Computed values

r2SCAN predicts that Hf2Mo4Ga3C3 (C2/c, No. 15) has an average Bader volume of Hf of 13.4 Å3, an average Bader volume of Mo of 14.1 Å3, an average Bader volume of Ga of 18.0 Å3 and an average Bader volume of C of 10.3 Å3.
r2SCAN predicts that MgZr3Tc2 (P4/mmm) has an average Bader volume of Mg of 13.1 Å3, an average Bader volume of Zr of 17.4 Å3 and an average Bader volume of Tc of 24.9 Å3.
r2SCAN predicts that Ag3Au6In (P21/m) has an average Bader volume of Ag of 15.9 Å3, an average Bader volume of Au of 19.2 Å3 and an average Bader volume of In of 15.8 Å3.
r2SCAN+rVV10 gives Ta4BTe8 (Pbam, No. 55) an average Bader volume of Ta of 14.4 Å3, an average Bader volume of B of 13.2 Å3 and an average Bader volume of Te of 33.8 Å3.
r2SCAN gives V2RuPt (C2/m, No. 12) an average Bader volume of V of 9.3 Å3, an average Bader volume of Ru of 16.7 Å3 and an average Bader volume of Pt of 19.5 Å3.
r2SCAN gives ordered Hf0.5Zr0.5Ge (Pmc21, No. 26) an average Bader volume of Hf of 15.5 Å3, an average Bader volume of Zr of 15.2 Å3 and an average Bader volume of Ge of 21.6 Å3.
r2SCAN+rVV10 gives Rb2U2PuTe6 (C2/m, No. 12) an average Bader volume of Rb of 30.7 Å3, an average Bader volume of U of 23.7 Å3, an average Bader volume of Pu of 23.6 Å3 and an average Bader volume of Te of 50.2 Å3.
r2SCAN predicts that VNiRuGa (F-43m, No. 216) has an average Bader volume of V of 9.6 Å3, an average Bader volume of Ni of 12.3 Å3, an average Bader volume of Ru of 17.5 Å3 and an average Bader volume of Ga of 11.9 Å3.
r2SCAN predicts that Sc6AuAl5 (Cmmm, No. 65) has an average Bader volume of Sc of 12.3 Å3, an average Bader volume of Au of 29.6 Å3 and an average Bader volume of Al of 25.8 Å3.
r2SCAN+rVV10 gives C4H11N2O6P (P21, No. 4) an average Bader volume of C of 6.6 Å3, an average Bader volume of H of 4.2 Å3, an average Bader volume of P of 3.8 Å3, an average Bader volume of O of 18.1 Å3 and an average Bader volume of N of 13.8 Å3.
r2SCAN+rVV10 predicts that Ta3MoSe2S6 (Imm2) has an average Bader volume of Ta of 12.6 Å3, an average Bader volume of Mo of 13.7 Å3, an average Bader volume of Se of 24.4 Å3 and an average Bader volume of S of 22.8 Å3.
r2SCAN+rVV10 gives Zn3AsICl2 (Pm) an average Bader volume of Zn of 15.5 Å3, an average Bader volume of As of 30.6 Å3, an average Bader volume of I of 42.8 Å3 and an average Bader volume of Cl of 31.7 Å3.